Crystal & Space group & Functional & Result \\
\hline
InCuHf4C2 & #187 & DFT-r2SCAN & orbital-resolved DOS at E_F for Hf 5d (eV⁻¹ per Hf atom) 0.77; orbital-resolved DOS at E_F for Cu 3d (eV⁻¹ per Cu atom) 0.15; orbital-resolved DOS at E_F for In 5s (eV⁻¹ per In atom) 0.027; orbital-resolved DOS at E_F for In 5p (eV⁻¹ per In atom) 0.20; orbital-resolved DOS at E_F for C 2p (eV⁻¹ per C atom) 0.12 \\
Cr4InMnS8 & #216 & DFT-r2SCAN & optical dielectric constant (real part, 633 nm) 9.0; ε″(633 nm) 2.8 \\
Fe2NaCl6 & #5 & r²SCAN+U+rVV10 & electron effective mass 23.00 m_e \\
CoNi2Zn & Cmmm & DFT-r2SCAN & orbital-resolved DOS at E_F for Co 3d (eV⁻¹ per Co atom) 0.98; orbital-resolved DOS at E_F for Ni 3d (eV⁻¹ per Ni atom) 0.63; orbital-resolved DOS at E_F for Zn 3d (eV⁻¹ per Zn atom) 0.011 \\